{"compound": "hexagonal Ca5P3", "space_group": "P6_3/mcm", "method": "r2SCAN meta-GGA", "ρλ along the worst axis [×10⁻¹⁶ Ω m²]": 688, "current spin polarisation P [%]": -11}
{"compound": "La4SbP2Se", "space_group": "P2/m", "method": "r2SCAN+rVV10", "remark": "metallic, and in good metals electrons carry most of the heat", "B/G": 1.71, "vl [km/s]": 4.71, "transverse acoustic velocity [km/s]": 2.70, "average acoustic velocity [km/s]": 3.00, "Debye temperature θD [K]": 289, "minimum lattice contribution to the thermal conductivity [W m⁻¹ K⁻¹]": 0.59}